Computed values

[r2SCAN+D3(BJ)] rhombohedral ordered Zr0.75Ti0.25Se2 [R-3m, no. 166], under an applied pressure of 1 GPa: lattice constant a = 7.428 Å, lattice constant c = 18.52 Å, crystallographic density D_x = 5.366 g/cm^3, average nearest-neighbor distance = 2.617 Å, average distance from the Se site to its 3 nearest neighbors = 2.649 Å
[r²SCAN] orthorhombic BaCr2O5 [Pmmn, no. 59], uniaxial [001] strain of +1.5%: energy relative to the unstrained structure = 0.409 meV/atom, uniaxial normal stress (compression negative) = 0.647 GPa